Calculated properties

formula; space group; system; functional; remark; result
silicon-I; -; pair made of a substitutional bismuth dopant and a substitutional zinc dopant (Bi_Si–Zn_Si), charge 0, spin 1/2, about Cs symmetry, nucleus: Si with 4 Si at 2.35 to 2.36 Å, 6.05 Å from the atom with the most spin, mean of 2 alike; r2SCAN on HSE06 geometries; "probably depends on the cell's size; the isotropic part lacks core polarization"; "Fermi-contact hyperfine coupling a for silicon-29 -8.40 MHz; ²⁹Si dipolar hyperfine coupling T (A∥ = a_iso + 2T) -3.67 MHz"
H(ads) on Rh(211) predosed with H to 11.2 atoms per nm²; -; 1.78 nm² cell; rev-vdW-DF2; -; "q_Bader(ads) -0.09 e; adsorption-induced work function shift Δφ -0.01 eV; wavenumber of the stiffest harmonic adsorbate mode 1381 cm⁻¹"
amorphous InGaZnO_x (In/Ga/Zn molar ratio 5/1/6); -; "In atom (bonded to 6 O; to 7 O without the defect; 3.96 Å from the defect) at an O vacancy with one H 2.7 Å away (charge -1; as H on metal; the missing O was bonded to 1 In and 3 Zn; the metals nearest to the vacant site are Zn at 1.6 Å, Zn at 1.8 Å, In at 2.0 Å, Zn at 2.2 Å and Zn at 3.1 Å)"; HSE06 on r2SCAN geometries; "such values missed their lab check, which had only other elements; a learned potential made the glass; it may ionize in a larger cell; metals trap two of the electrons, and in HSE06 such forms are almost never as stable as charge +1"; nuclear quadrupole interaction constant C_Q(¹¹⁵In) 222 MHz
In-Zn-O in the amorphous phase (In:Zn at. ratio 1:5); -; "Zn atom (neighbours O at 1.83, 1.86 and 1.95 Å; nearest metal Zn at 2.95 Å; 2.75 Å from the defect) at interstitial H (charge +1; as a hydroxyl; nearest metals Zn at 2.2 Å, Zn at 2.3 Å, Zn at 2.5 Å, Zn at 2.8 Å and Zn at 2.9 Å)"; LAK on r2SCAN geometries; "such values missed their lab check; a learned potential made the glass"; "C_Q(⁶⁷Zn) 59.0 MHz; η (EFG) 0.37"
NH2* + O* → NH* + OH* on Al/Cu-terminated θ-CuAl2(101); -; -; r2SCAN+rVV10//rev-vdW-DF2; the same calculation in rev-vdW-DF2 missed its lab check; transition-state energy relative to the separately adsorbed reactants 1.56 eV
H3PO4-induced splitting of the Si–N bond in a water-solvated silicon nitride cluster (SiF3-NHSiH3); -; no further explicit waters, etchant at 1 mol/L, associative path; DLPNO-CCSD(T)/CBS//B3LYP-D4 plus ωB97M-V/SMD solvation; "this method missed its lab check; ωB97M-V's Si-N barriers are far below those from measured etch rates"; "free energy of activation ΔG_act (25 °C, max. rise from reactants or any prior minimum) 38.2 kJ mol⁻¹; log10 k (Eyring, per bond, k in s⁻¹, 25 °C, 1 M etchant) 6.1"
niobium trialuminide; I4/mmm; V_Nb–B complex, B next to 4 Al and 1 Nb, including the vacancy's formation, B taken from B2H6 with release of H2, removed Nb referred to the pure element; r2SCAN+rVV10 on rescaled r2SCAN geometries; "not checked against measurements; a site further from the vacancy may bind it more"; "energy of solution ΔE_sol (ZPE not included) 4.76 eV; E_sol incl. r2SCAN ZPE 4.41 eV"
bare Au(111); -; ordered monolayer of the carboxylic acid C7H6O2 (R-COOH → RCOO* + ½ H2, R = phenyl), 3.43 molecules per nm², 1 per cell; optB88-vdW on rev-vdW-DF2 geometries; "this kind of calculation missed its lab check; such changes were mostly too negative; noisy by about 0.05 eV; without the herringbone reconstruction"; work function difference (coated minus uncoated) -0.96 eV
single-layer SnS-type Sn2SeTe with upper Sn/Se and lower Sn/Te atoms; -; relaxed from a polar start; LDA; not checked against measurements; Z_eff per metal atom over its polar displacement 5.9 e
clean m-ZrO2(-111); -; "surface Zr atom (bonded to 6 O, and to Cl of the adsorbate; 1.4 Å below the adsorbate-free surface's top heavy atom) beside intact adsorbed SiH2Cl2, coverage 0.75 per nm²"; HSE06 ΔSCF on r2SCAN+rVV10 geometries; "its lab check passed, but had no case like this; at best metastable, as a reacted form is lower; less sure for a transition metal in a compound"; Zr 3d5/2 chemical shift referenced to the substrate's own Zr 3d5/2 line 0.12 eV
Zn2SiO4 glass; -; reaction Si-O + HCl → Si-Cl + H-O of one molecule with one Si-O bond, at one 1.65 Å bond picked for a low transition state, with the attacked Si bonded to 4 O, and the leaving O to 1 Si and 3 Zn at angles of 89°, 121° and 123° to the bond; r2SCAN+rVV10; "this method missed its lab check on reaction energies; a learned potential made the glass; other bonds change too; the search is unsure in glasses with a metal; the molecule splits at another bond first; the attacked bond doesn't fully break"; net reaction energy E_rxn (reference: molecule in vacuum and empty glass matrix, negative values favorable) 0.67 eV
zinc-blende gallium antimonide; F-43m; gallium-site manganese (Mn_Ga), charge -1, 5 unpaired electrons, no free-carrier scattering, 1e20 defects/cm³; r2SCAN + T-matrix and Boltzmann transport; "this method missed its lab check on dopants that give free carriers; the defect's scattering is probably a little low; leaves out scattering by the defect's spin or reorientation"; "lattice thermal conductivity κL at 200 K 31.1 W/(m K); lattice thermal conductivity κL at 400 K 17.3 W/(m K); lattice thermal conductivity κL at 600 K 11.8 W/(m K)"
Al on the Ta site at the (11-21) twin boundary in WC-type TaN; -; one solute atom per 0.66 nm²; r2SCAN; "not checked against measurements; the host has moments that may be an artifact"; "free-surface minus interface segregation energy per solute atom (Rice-Wang, negative = embrittling), with the most stable site on either fracture surface -2.41 eV; solute-induced change in work of separation, with the solute at its most stable site on either fracture surface -0.59 J/m²; free-surface segregation energy ΔE_seg^FS in TaN, relative to the solute on a substitutional bulk site, for the most stable site on either fracture surface (negative = segregation favored) -3.84 eV"
amorphous In-Ga-Zn oxide (In:Ga:Zn = 3:1:2); -; "O atom (neighbours Zn at 1.95 Å (which has 4 O), In at 2.13 Å (5 O), In at 2.16 Å (5 O), In at 2.17 Å (6 O); 2.59 Å from the defect) at an O vacancy (charge 0; the missing O was bonded to 4 In; nearest metals In at 2.0 Å, In at 2.1 Å, In at 2.2 Å, In at 2.6 Å and Ga at 3.5 Å)"; r2SCAN ΔSCF; "not checked against measurements; a learned potential made the glass; includes a lasting rearrangement of the glass"; O 1s core-level binding energy shift relative to the O average in the defect-free film 0.07 eV
ScAl7N8; Cm; Ce on Al's site, an ordered alloy, on the 2a site with 4 N neighbours at a mean 1.91 Å; r2SCAN; -; "d_min(Ce–N), q = +1 2.15 Å; Ce dopant offset from the lattice site at q = +1 0.04 Å; d_min(Ce–N), q = 0 2.22 Å; Ce dopant offset from the lattice site at q = 0 0.01 Å; d_min(Ce–N), q = -1 2.28 Å; Ce dopant offset from the lattice site at q = -1 0.08 Å"
Mg_3 cluster on the clean InP(110) surface; -; lowest form found, unreacted with the surface; r2SCAN+rVV10; "this method missed its lab check; may include a change of the surface itself; the intact adatom is only metastable; the flat form isn't level"; "average adatom–adatom binding energy per atom of the cluster, isolated-adatom reference (positive = attractive) -0.01 eV; detachment energy of one atom to an isolated adatom 0.45 eV"